When a neutral vacancy on the copper sublattice (next to 8 Pd) in Cu5Pd6Ge (space group Immm, no. 71) (vs. pure elements, 24 atoms/cell) is calculated with optPBE-vdW (remark: doubtful: it includes the strain energy of another functional's geometry), the formation energy is 0.51 eV.